First-principles data

compound, case, method, result
rutile stannic oxide, "Ir substituting for Sn, charge +1, S = 1, approximately D2h symmetry", DD-PBE0 on HSE06 geometries, net spin magnetization summed over all Ir sites 1.22 electrons; net spin magnetization summed over all O sites 0.78 electrons; net spin magnetization summed over all Sn sites 0.00 electrons
rutile (titania), "Ir substituting for Ti, charge +1, S = 1, approximately D2h symmetry", DD-PBE0 on HSE06 geometries, net spin magnetization summed over all Ir sites 1.10 electrons; net spin magnetization summed over all O sites 0.87 electrons; net spin magnetization summed over all Ti sites 0.02 electrons